1. (10-10) surface of GaN, capped with one NH2 per top-layer Ga and one H per top-layer N, after uptake of 2.0 HCl per nm², cell area 0.99 nm²: rev-vdW-DF2//r2SCAN+rVV10 vacuum level shift relative to the unmodified surface, referenced to the electrostatic potential deep in the slab 0.98 eV
2. α-quartz SiO2(10-10) with 7.6 vicinal silanols per nm², after adsorbing 1.5 HF per nm², 1.31 nm² cell: HSE06//r2SCAN+rVV10 vacuum level shift relative to the unmodified surface, referenced to the electrostatic potential deep in the slab 0.05 eV
3. rearranged bare (010)-oriented beta-Ga2O3 surface that has adsorbed 7.3 × 10¹⁴ HBr molecules/cm², cell area 1.37 nm²: r2SCAN+rVV10 (remark: a rebuilt layer, which a real surface needn't reach) vacuum level shift relative to the unmodified surface, referenced to the electrostatic potential deep in the slab -0.02 eV